Computed values

With r²SCAN, we obtain for Pd<sub>3</sub>SnO<sub>8</sub> in Pm, no. 6 an energy of formation of -0.79 eV per atom.
With r2SCAN+rVV10, we obtain for (PH<sub>4</sub>)Cl·3HF in P1, no. 1 an energy of formation of -0.98 eV per atom.